{"formula": "Cu4NiSi2S7", "sg": "P1", "case": "(-111) surface, ending in S over Cu and S", "xc": "r2SCAN", "work function [eV]": 5.73}
{"formula": "Ni2Si2Sr", "sg": "Cmcm", "case": "(110) facet, terminated by 2 Si, with SrNi2 beneath", "xc": "r2SCAN", "work function [eV]": 4.40}
{"formula": "cubic As3Yb4", "case": "(110) facet, YbAs-terminated, with 2 Yb beneath", "xc": "r²SCAN+rVV10", "work function [eV]": 3.27}
{"formula": "HfIn", "sg": "P4/mmm", "case": "(001) facet, In-terminated, with Hf beneath", "xc": "r2SCAN", "work function [eV]": 4.10}
{"formula": "FeGe2Rh4", "sg": "R-3m", "case": "(10-11) facet, Rh-terminated, with Ge, Rh and Fe beneath", "xc": "r2SCAN", "work function [eV]": 4.39}
{"formula": "As3Cr4", "sg": "Cm", "case": "(100) facet, Cr-terminated, with As, Cr and As beneath", "xc": "r2SCAN", "work function [eV]": 4.13}
{"formula": "BaCu2Si", "sg": "R-3m", "case": "(10-11) surface, ending in Si over Cu", "xc": "r2SCAN", "work function [eV]": 3.74}
{"formula": "GeVZr", "sg": "I4/mmm", "case": "(101) facet, terminated by a half layer of V, with Zr beneath", "xc": "r2SCAN", "work function [eV]": 3.33}
{"formula": "CGaZr3", "sg": "Cmcm", "case": "(001) facet, ZrGa-terminated, with Zr beneath", "xc": "r2SCAN", "work function [eV]": 3.81}
{"formula": "YAu2", "sg": "I4/mmm", "case": "(101) surface, ending in Au over Y", "xc": "r2SCAN", "work function [eV]": 4.47}
{"formula": "Ni5Pt6", "sg": "P1", "case": "(1-12) facet, Ni5Pt6-terminated, with Ni5Pt6 beneath", "xc": "r2SCAN", "work function [eV]": 5.19}
{"formula": "RuSc2Zn3", "sg": "R-3m", "case": "(01-12) facet, terminated by 2 Zn, with Sc beneath", "xc": "r2SCAN", "work function [eV]": 4.04}
{"formula": "ZrFeP", "sg": "Pnma", "case": "(001) surface, ending in Fe over P", "xc": "r2SCAN", "work function [eV]": 4.08}
{"formula": "B2MnMo2", "sg": "P4/mbm", "case": "(100) facet, Mn-terminated, with B beneath", "xc": "r2SCAN", "work function [eV]": 3.95}
{"formula": "HfNTi", "sg": "Cmmm", "case": "(110) facet, Hf-terminated, with N beneath", "xc": "r2SCAN", "work function [eV]": 3.97}
{"formula": "LaMg4Pd", "sg": "Pmma", "case": "(100) facet, Mg-terminated, with Mg and LaMgPd beneath", "xc": "r2SCAN", "work function [eV]": 3.31}
{"formula": "YPtIn", "sg": "P-62m", "case": "(0001) surface, ending in Pt2In3 over Y3Pt", "xc": "r2SCAN", "work function [eV]": 4.10}
{"formula": "BLaRh3", "sg": "Pm-3m", "case": "(111) facet, B-terminated, with LaRh3 beneath", "xc": "r2SCAN", "work function [eV]": 4.25}
{"formula": "Mn", "sg": "P4132", "case": "(111) facet, terminated by 3 Mn, with 3 Mn and 3 Mn beneath", "xc": "r2SCAN", "work function [eV]": 3.88, "expt.": "Mn (I-43m): work function 4.1 eV (photoelectric)"}
{"formula": "AgCa2Pt2", "sg": "Immm", "case": "(001) facet, Ca-terminated, with Pt2Ag beneath", "xc": "r2SCAN", "work function [eV]": 2.22}
{"formula": "Ru4Sb12Sr", "sg": "Im-3", "case": "(100) facet, terminated by 4 Sb, with 4 Ru beneath", "xc": "r2SCAN", "work function [eV]": 4.60}
{"formula": "S-Al2CuMg", "case": "(010) facet, Mg-terminated, with 2 Al beneath", "xc": "r2SCAN", "work function [eV]": 3.60}
{"formula": "Ni2CoSe4", "sg": "C2/m", "case": "(20-1) surface, ending in Se over Ni", "xc": "r2SCAN", "work function [eV]": 5.21}
{"formula": "Ag2Sr3", "sg": "R-3", "case": "(01-12) facet, Sr-terminated, with SrAg beneath", "xc": "r2SCAN", "work function [eV]": 2.67}
{"formula": "AuCa5Pd2", "sg": "I4/mcm", "case": "(001) facet, Au-terminated, with 2 Ca beneath", "xc": "r2SCAN", "work function [eV]": 3.30}
{"formula": "InIrY4", "sg": "F-43m", "case": "(110) facet, Y6Ir2In2-terminated, with In beneath", "xc": "r2SCAN", "work function [eV]": 3.15}
{"formula": "PtCu3", "sg": "Pm-3m", "case": "(110) surface, ending in 2 Cu over PtCu", "xc": "r2SCAN", "work function [eV]": 4.62}
{"formula": "CCo2RuSc", "sg": "P4/mmm", "case": "(001) facet, Co2C-terminated, with ScRu beneath", "xc": "r2SCAN", "work function [eV]": 4.84}
{"formula": "Bi2In5Te", "sg": "Cm", "case": "(110) facet, terminated by a half layer of InBi, with InTe beneath", "xc": "r²SCAN+rVV10", "work function [eV]": 4.22}
{"formula": "Fe4P12U", "sg": "Im-3", "case": "(310) facet, terminated by 2 P, with U (out of UFe2), P, 2 P and 2 Fe beneath", "xc": "r2SCAN", "work function [eV]": 4.48}
{"formula": "HoTl3", "sg": "Pm-3m", "case": "(100) surface, ending in half a plane of Tl over HoTl", "xc": "r2SCAN", "work function [eV]": 3.98}
{"formula": "N3SiTi4", "sg": "P63/mmc", "case": "(0001) facet, Ti-terminated, with N beneath", "xc": "r2SCAN", "work function [eV]": 4.78}